First-principles data

We ran PET-OMat-S (machine-learned potential) on the (001) Ta2WMo8 surface (space group C2/m, no. 12) (13.6 Å thick film) and found that its surface energy is 3.17 J/m2.
We ran vdW-DF2 on Mo2CoNiSi2 (space group R3m, no. 160) and found that its density of states within about 0.4 eV of the Fermi level is 1.076 states/eV per atom.
We ran HSE12s on the (010) Pd4BiAs3 surface (space group Imm2, no. 44) (12.0 Å thick film) and found that its theoretical band gap is 0.00 eV.
When ordered Hf0.375Zr0.625N (space group P3m1, no. 156) is calculated with DFT (PBEsol), the formation energy is -1.88 eV/atom.
We ran DFT (PBEsol) on MoSn5 (space group I4/mcm) and found that its elastic constant C33 is 189.1 GPa, its elastic constant C44 is 41.62 GPa, its Poisson's ratio (Hill average) is 0.258, its longitudinal speed of sound in a polycrystal is 4.240 km/s, its transverse speed of sound in a polycrystal is 2.421 km/s and its elastic Debye temperature is 280.6 K.
When Hf2PtS2Se4 (space group Cm) is calculated with r2SCAN+D3(BJ), the volume is 23.2 Å³/atom.
When aluminum replacing magnesium in MgRh4Zn2In (space group P4/mmm, no. 123) (1 out of 4) is calculated with HSE06 hybrid DFT, the density of states within about 0.4 eV of the Fermi level is 0.307 states/eV per atom.
When gold replacing magnesium in calcium titanate-type MgAl2O4 (1 out of 10) is calculated with DSH (remark: doubtful), the theoretical widest gap near the Fermi level is 4.913 eV.
When a (100) film of CoPt2Ni (about 9 Å thick ({110} on the underlying tetragonal axes), with Sn for the outermost Pt) is calculated with DFT (PBEsol), the net magnetic moment is 0.54 μB/atom.
We ran r2SCAN meta-GGA on YSc3Pt4Ag4 (space group Cm, no. 8) and found that its density of states within about 0.4 eV of the Fermi level is 0.476 states/eV per atom and its energy of mixing from YPtAg and ScPtAg in the Cmcm structure is 11.44 meV/atom.
We ran DFT (PBEsol) on the (110) IrCoAl2 surface (space group P4/mmm, no. 123) (6.2 Å thick film) and found that its density of states within about 0.2 eV of the Fermi level is 0.739 states/eV per atom and its largest spin moment on one atom is 0.000 μB.
When sodium replacing rhodium in Ti2Rh (space group I4/mmm, no. 139) (1 out of 9) is calculated with optPBE-vdW, the substitution energy is 3.96 eV.
When the (101) Zr2TaGe2 surface (space group P4/mbm, no. 127) (9.9 Å thick film) is calculated with rVV10, the density of states within about 0.2 eV of the Fermi level is 0.669 states/eV per atom.
When a neutral copper-site vacancy in CuO (space group I4/m, no. 87) (32-site supercell) is calculated with DFT (PBEsol), the density of states within about 0.4 eV of the Fermi level is 0.526 states/eV per atom.
We ran HSE06 hybrid DFT on a neutral sulfur-site vacancy (site 1 of 5) in Mg2Zn4S5Se (space group Cm, no. 8) (36-atom supercell, elemental reference states) and found that its formation energy is 4.19 eV.
We ran HSE06 hybrid DFT on the (100) Ca4YSe5 surface (space group I4/mmm, no. 139) (8.2 Å thick film) (remark: doubtful: it includes the strain energy of another functional's geometry) and found that its surface energy is 0.86 J/m2.